Compound  Space group  Case  Functional  Remark  Result
beta-Si3N4  -  vanadium on the Si site, net spin 1 μB at charge 0 and 2 μB at charge -1  DD-r2SCAN  such barriers missed their lab check, and real ones can be far lower  Eb,p (classical, CC diagram, q = -1 before capture) 1.53 eV; hole capture barrier from Marcus theory (initial charge state -1) 1.34 eV
gas-phase electron–TiOBr2 collision process yielding the TiBr2⁺ fragment ion, a neutral O atom and 2 free electrons  -  -  PBE0-D3(BJ)//ωB97X-D3(BJ)  not checked against measurements  0 K thermochemical threshold energy 14.24 eV
reduced-density amorphous InGaZnO4 (ρ = 5.24 g cm⁻³)  -  O atom (bonded to 1 In, 1 Ga and 1 Zn; 3.53 Å from the defect) at interstitial H (charge -1; as H on metal; nearest metals Zn at 1.6 Å, Zn at 1.7 Å, In at 3.3 Å, Zn at 3.4 Å and Zn at 3.4 Å)  r2SCAN  such values missed their lab check; a learned potential made the glass; usually not the lowest form at this charge  oxygen-17 quadrupolar coupling C_Q 5.28 MHz; η (EFG) 0.53
amorphous SiO2 with 4.1 OH per nm²  -  reaction [CHO2]* + Ru(EtCp)2 → EtCp* + [CHO2]Ru(EtCp) (Ru(EtCp)2 = bis(ethylcyclopentadienyl)ruthenium) at a full inhibitor layer of HCOOH (bound by HCOOH + OH* → CHO2* + H2O; 4.1 per nm²), 1.45 nm² cell  ωB97M-V//r2SCAN+rVV10  not checked against measurements; one patch of a glass that a learned potential made; the slab has a lower form  reaction energy from the separated reactants to the adsorbed products 1.60 eV; ΔE_rxn (separated reactants → separated products) 2.62 eV
WC  P-6m2  Mo migration by the vacancy mechanism, on W's site, paired with a vacancy of W  HSE06 on r2SCAN geometries  not checked against measurements; a hybrid on so coarse a k-mesh is unreliable in a metal; activation energies built on it missed their lab check  in-plane migration barrier, (001) plane 4.20 eV
Cu  Fm-3m  step along [1-12] on the (110) surface, unreconstructed, one layer high, from the vicinal (5 3 -1) surface with terraces 4.1 Å wide, for the Cu atom with 8 neighbours within 3.03 Å  PBEsol  -  outward displacement from the bulk position normal to the vicinal surface -0.05 angstrom; mean bond strain with respect to the bulk crystal -1.2 %; centre of the occupied d band (εd − EF) -2.47 eV
Y5S7  C2/m  r2SCAN structure, axes b < c < a  LAK + Boltzmann transport with a constant mean free path  the same calculation in r2SCAN missed its lab check; so anisotropic that a polycrystal's value can lie far from the mean  295 K Hall concentration (unsigned, from the mean Hall coefficient) 2.18 ×10²² cm⁻³; 295 K Hall mobility per nm of MFP 0.446 cm² V⁻¹ s⁻¹
one Ti atom on a free-standing pristine NbS2 monolayer with the trigonal prismatic 1H structure  -  -  RPBE on rev-vdW-DF2 geometries  not checked against measurements  trans-sheet penetration energy barrier measured from the as-landed position 3.23 eV
C2H2(ads) → CHC(ads) + H(ads) on the Ir(111) surface  -  -  rev-vdW-DF2  not checked against measurements  ΔE_rxn (species adsorbed separately) 0.56 eV
gaseous SiF2ClBr⁺  -  doublet, cation of: bromochlorodifluorosilane  ωB97X-D3(BJ)  -  Hirshfeld charge on Si 0.63 e; Hirshfeld charge q(F) per atom -0.11 e; Hirshfeld charge on Cl 0.15 e; Hirshfeld charge on Br 0.44 e; Hirshfeld atomic spin population of silicon 0.01; spin population (Hirshfeld) of each fluorine atom 0.00
H2* → 2 H* on acac-precovered Ru(0001) (2.5 acac/nm²)  -  1.59 nm² cell, acac: acetylacetonate  harmonic transition-state theory on rev-vdW-DF2  this method missed its lab check on clean surfaces' barriers  log₁₀ of the forward rate constant kf (s⁻¹) at 200 °C 13.0; log₁₀ of the forward rate constant kf (s⁻¹) at 300 °C 13.1; log₁₀ of the forward rate constant kf (s⁻¹) at 400 °C 13.1; log10 of the reverse rate constant in s⁻¹ at 300 °C, per site at unit coverages 6.6; log10 γ (reaction probability per gas-phase collision with the surface, no blocking by the layer, 300 °C) 0.0
N_O in amorphous In-Ga-Zn-O (In:Ga:Zn = 3:1:1)  -  mean over sites, Fermi level at the conduction band minimum, against ½N2 and ½O2  r2SCAN  a learned potential made the glass; not checked against measurements, and a related check on crystals missed; a single hole may be bound too weakly  formation energy of the defect in the 0 charge state 4.59 eV